* CaSO2 (Aea2): PBEsol average high-frequency dielectric constant 4.502, long-wavelength index of refraction (isotropic average) 2.122
* Ba4SeTe3 (Cmmm), +0.8% biaxial strain in the (001) plane: N12 average high-frequency dielectric constant 5.735, long-wavelength index of refraction (isotropic average) 2.395
* Zn2MgSrH4F4 (Cmmm): PBEsol average high-frequency dielectric constant 3.152, long-wavelength index of refraction (isotropic average) 1.776
* Bi2MgSrK2 (P-4m2): PBEsol (remark: doubtful) average high-frequency dielectric constant 8.915, long-wavelength index of refraction (isotropic average) 2.986
* Sc3K3Se2STe3 (Cm), -0.8% uniaxial strain along [100]: PBEsol (remark: doubtful) average high-frequency dielectric constant 8.046, long-wavelength index of refraction (isotropic average) 2.837
* strontium orthogermanate (Fddd): AK13 average high-frequency dielectric constant 2.833, long-wavelength index of refraction (isotropic average) 1.683
* AgK4RbO2Te (P4/mmm): r2SCAN average high-frequency dielectric constant 3.206, long-wavelength index of refraction (isotropic average) 1.791
* KMgCdInSe2S2 (C2): r2SCAN average high-frequency dielectric constant 4.778, long-wavelength index of refraction (isotropic average) 2.186